DFT results

1. (101)-oriented α-cristobalite SiO2 with surface concentrations of 2.4 × 10¹⁴ OSi(CH3)3/cm² and 2.4 × 10¹⁴ OH/cm², C atom (in a molecule with no bond to the surface; bonded to 3 H and N; one of 8 alike) of intact adsorbed Zr(NMe2)4, coverage 0.61 per nm²: r²SCAN on r²SCAN+rVV10 geometries (remark: one of several forms of this termination) ground-state q_Bader(C) 0.41 e, final-state partial charge on C from Bader analysis, including the charge of the core hole -0.74 e, extra electrons in the adsorbate's Bader volumes with the core hole relative to the ground state (overestimate of charge transfer) 0.05, highest minus lowest initial-state C 1s core-level shift (CLS) among like atoms 0.35 eV
2. niobium nitride (NbN) (P-6m2, hexagonal), Os diffusion via vacancies, on Nb's site, paired with a vacancy of Nb: DFT-r2SCAN Bader charge of Os in the lowest-energy configuration 0.61 e, Os magnetic moment in the lowest-energy configuration 0 Bohr magnetons, relaxation volume in the lowest-energy state -3.3 Å3, minimum Os-N distance in the ground state 1.93 Å
3. B diffusion into the stepped Rh(211) surface, 1.4 B atoms/nm², from its most stable site up to 2.15 Å deep to that 2.15 to 4.3 Å deep: RPBE + harmonic transition-state theory on rescaled rev-vdW-DF2 geometries and vibrations (remark: not checked against measurements) log₁₀ k (T = 200 °C, k in s⁻¹) -9.6, log₁₀ k (T = 300 °C, k in s⁻¹) -5.6, log₁₀ k (T = 400 °C, k in s⁻¹) -2.8
4. CH3CH(CH3)OH(ads) → CH3CH(CH3)O(ads) + H(ads) on Mo(110) at a F precoverage of 10.7 nm⁻², 1.12 nm² cell: r²SCAN+rVV10//rev-vdW-DF2 (remark: the same calculation in rev-vdW-DF2 missed its lab check on clean surfaces' barriers; the layer has a lower arrangement that the search missed; the barrier may be too high, as the path starts above the reactants' lowest state) E_a from the adsorbed reactant 0.85 eV, TS energy shift, covered minus clean surface, gas-referenced 0.22 eV
5. N substituting for O near the a-Al2O3/a-InGa3Zn2O8 interface, 0.2 Å into the amorphous InGa3Zn2O8 from interface 1: HISS (remark: one site in one model; shallow levels aren't counted; a nearby site is lower; a lower state of another sort isn't counted; includes a wider rearrangement of the stack; a more oxidized form may be more stable) stable defect charge at E_F − E_V = 0, with E_V that of a-InGa3Zn2O8 5 e, defect charge state with the Fermi level at the conduction band edge of amorphous InGa3Zn2O8 -1 e
6. gas-phase reaction Hf(CH3O)4 + PH3 → Hf(CH3O)3(PH2) + CH3OH: ωB97X-D3(BJ) bond length r(Hf–O) (reactant 1, reacting bond) 1.93 Å, Mayer bond order in reactant 1 of the Hf–O bond involved in the reaction 0.98, q_Hirshfeld(Hf) in the first reactant 0.88 e, second reactant's reacting H–P bond length 1.42 Å, H-P Mayer BO (reacting bond, reactant 2) 0.98
7. single Os adatom on clean AlN(10-10): DFT-PBEsol (remark: the same calculation in r2SCAN+rVV10 missed its lab check on barriers; assumes that the spin changes freely along the path; functionals disagree on its spin) hopping diffusion barrier E_hop along the lowest-barrier direction 0.497 eV, hopping diffusion barrier along the second easiest direction 2.012 eV
8. 2H-MoSe2 (P63/mmc) with F on 1% of the Se sites (3.2×10²⁰ cm⁻³), bulk layered crystal, periodic array of neutral dopants, at the undoped r2SCAN+rVV10 lattice, site symmetry m, no spin-orbit coupling: TASK on r²SCAN+rVV10 geometries (remark: not checked against measurements; another form is close in energy, and other methods may prefer it) F contribution to the conduction band minimum 0.8 %, exchange splitting of the conduction band minimum (minority minus majority spin) 0.005 eV